## SnGeSi$_{4}$ (P3m1), neutral V$_\text{Si}$ (site 7 of 8), periodic cell with 36 atoms
hybrid DFT (HSE06) results
DOS near E$_{F}$ (about ±0.4 eV): 0.108 states/eV per atom

## Mg$_{3}$LaAl$_{8}$ (P3m1)
HISS results
DOS near E$_{F}$ (about ±0.4 eV): 0.321 states/eV per atom
G$_{VRH}$: 35.72 GPa
Hill-averaged Young's modulus: 91.01 GPa
elastic stiffness c11: 109.4 GPa
elastic stiffness c12: 42.92 GPa
elastic stiffness c13: 43.32 GPa

## MnSn2 (I4/mcm), Be substituting for Sn, 1 in 16
DFT (r2SCAN) results
DOS near E$_{F}$ (about ±0.4 eV): 0.533 states/eV per atom
degree of spin polarisation around E$_{F}$: -28.25 %
total magnetization of the cell: 27.57 μB
maximum site-projected spin moment: 3.736 μB

## Cu2C3S3 (P-1)
hybrid DFT (HSE06) results
DOS near E$_{F}$ (about ±0.4 eV): 0.130 states/eV per atom

## Y$_{4}$CuZn$_{2}$Ga (R-3m)
HSE12 results
DOS near E$_{F}$ (about ±0.4 eV): 0.561 states/eV per atom

## HfAg$_{4}$ (I4/mmm)
DFT (LDA) results
DOS near E$_{F}$ (about ±0.4 eV): 0.508 states/eV per atom

## In$_{6}$P$_{2}$As$_{3}$Sb (P2/m), neutral Sb$_\text{P}$, periodic cell with 24 atoms
DFT-PBEsol results
DOS near E$_{F}$ (about ±0.4 eV): 0.454 states/eV per atom

## SrMg$_{8}$Ir$_{4}$ (I4/mmm), neutral Mg$_\text{i}$, periodic cell with 52 atoms
r²SCAN+SOC results
DOS near E$_{F}$ (about ±0.4 eV): 0.531 states/eV per atom

## Sc$_{4}$NiCu$_{3}$ (P4/mmm)
DFT (LDA) results
DOS near E$_{F}$ (about ±0.4 eV): 0.822 states/eV per atom

## Sn$_{3}$GeSi$_{10}$ (Cm), neutral V$_\text{Si}$ (site 6 of 10), periodic cell with 42 atoms
DFT (r2SCAN) results
DOS near E$_{F}$ (about ±0.4 eV): 0.183 states/eV per atom

## Y8CoAgAu (Cm)
DFT (LDA) results
DOS near E$_{F}$ (about ±0.4 eV): 1.003 states/eV per atom

## In$_{2}$Al$_{4}$N$_{3}$P$_{3}$ (P1), neutral In$_\text{Al}$ (site 1 of 4), periodic cell with 24 atoms
MS-B86bl results
DOS near E$_{F}$ (about ±0.4 eV): 0.097 states/eV per atom

## CoPt$_{6}$In (Pmmm), Ru$_\text{Co}$, 1 of 4 replaced
DFT (r2SCAN) results
DOS near E$_{F}$ (about ±0.4 eV): 0.754 states/eV per atom
degree of spin polarisation around E$_{F}$: -10.83 %
maximum site-projected spin moment: 2.408 μB

## SrMg$_{2}$Pd (Cmcm), neutral V$_\text{Mg}$, periodic cell with 32 atoms
HSEsol results
DOS near E$_{F}$ (about ±0.4 eV): 0.463 states/eV per atom

## Mg$_{4}$LaY (F-43m), Hf$_\text{Y}$, 1 of 8 replaced
MS0 results
DOS near E$_{F}$ (about ±0.4 eV): 0.957 states/eV per atom

## Ca$_{5}$Ir$_{3}$O$_{12}$ (P-62m), Hf$_\text{Ir}$, 1 of 6 replaced
DFT-PBEsol results
DOS near E$_{F}$ (about ±0.4 eV): 0.548 states/eV per atom